Computed values

PBEsol ΔSCF on r2SCAN+rVV10 geometries run on adsorbate-free Mo(110), surface Mo atom (bonded to 10 Mo, and to Cl of the adsorbate; level with the adsorbate-free surface's top heavy atom; one of 4 alike) beside reacted TiCl4 (split into Cl2Ti (on Mo) and 2 × Cl (on Mo)), adsorbed at an areal density of 0.89/nm² (remark: its lab check passed, but had no case like this; other products may be lower) finished: binding energy of the Mo 3d5/2 photoemission line (zero at the Fermi level, calibrated using one measured line) = 227.73 eV, Mo 3d5/2 relative binding energy (substrate line set to zero) = -0.17 eV